formula & space group & method & remark & bulk modulus [GPa] & expt. \\
\hline
Ag$_4$BrClI$_2$ & I4mm, no. 107 & MACE-MPA-0+D3(BJ) (machine-learned potential) & doubtful: it relaxed to a cell whose proportions differ from the given one's by over 8% & 14 & - \\
Y2ScAlO6 & P-6m2 & GGA-PBEsol & - & 171 & - \\
FeCu & P4/mmm, no. 123 & GGA-PBEsol & - & 166 & - \\
Se$_5$S & C2, no. 5 & PBE+D3(BJ) & - & 25 & - \\
Pb3SiGe2C6 & P31m & GGA-PBE & - & 122 & - \\
RhCoAl$_2$ & P4/mmm, no. 123 & GGA-PBE & - & 186 & - \\
GaAlSb$_2$ & P-4m2, no. 115 & LDA & - & 56 & - \\
LiAg$_2$ & P-3m1, no. 164 & GGA-PBEsol & - & 75 & - \\
Cs2SnGeBr6 & P4/mmm & PET-OMat-S (machine-learned potential) & - & 21 & - \\
Ti$_2$Br$_3$Cl$_5$ & P1, no. 1 & PBE+D3(BJ) & - & 13 & - \\
MgGeO$_3$ (magnesium metagermanate) & Cm, no. 8 & rigid-ion Morse (force field) & - & 138 & MgGeO3 (ilmenite, R-3): bulk modulus 195 GPa (diamond-anvil powder XRD) \\
CdZn$_2$SSe$_2$ & Cm, no. 8 & GGA-PBE & - & 56 & - \\
InGa2B2P5 & I-4m2 & GGA-PBEsol & - & 103 & - \\
CaZn$_4$Cu & Cmmm, no. 65 & MACE-MPA-0 (machine-learned potential) & - & 61 & - \\
La3YO4I4 & I4mm & MACE-MPA-0+D3(BJ) (machine-learned potential) & - & 36 & - \\
ZnGeN$_2$ (zinc germanium dinitride) & R3m, no. 160 & SevenNet-l3i5+D3(BJ) (machine-learned potential) & - & 169 & - \\
In$_2$GaAlAs$_4$ & Cm, no. 8 & PET-OMAD-S (machine-learned potential) & - & 59 & - \\
TiSn2S6 & C2/m & PET-MAD-S 1.6+D3(BJ) (machine-learned potential) & - & 38 & - \\
ZrMoCN & P3m1, no. 156 & PET-OMat-S (machine-learned potential) & - & 261 & - \\
Cd6S5Se & P3m1 & GGA-PBEsol & - & 60 & - \\
Ga$_4$AlP$_5$ & Imm2, no. 44 & GGA-PBE & - & 78 & - \\
Sn$_3$Ge$_5$ & P-43m, no. 215 & r²SCAN & - & 57 & - \\
AgCuIn$_4$ & I422, no. 97 & GGA-PBE & - & 53 & - \\
Ta$_2$VCo$_6$Ni$_3$ & R3m, no. 160 & SevenNet-0 (machine-learned potential) & - & 227 & - \\
Ta2NbC3 & Immm & PET-OMAD-S (machine-learned potential) & - & 297 & - \\
GaAlAsP & I2$_1$2$_1$2$_1$, no. 24 & r²SCAN & - & 81 & - \\
YNbO$_4$ (yttrium orthoniobate) & P2$_1$, no. 4 & GGA-PBEsol & - & 148 & - \\
Ca$_2$CrWO$_8$ & I-4m2, no. 119 & RPBE & - & 66 & - \\
FeCo$_4$Pd & Cm, no. 8 & EAM (force field) & - & 170 & - \\
Ti3NbCN3 & R3m & PET-OMat-S (machine-learned potential) & - & 269 & - \\
LuLa & P-6m2, no. 187 & PET-OMat-S (machine-learned potential) & - & 33 & - \\
Mg$_4$CdO$_5$ & Immm, no. 71 & LDA & - & 170 & - \\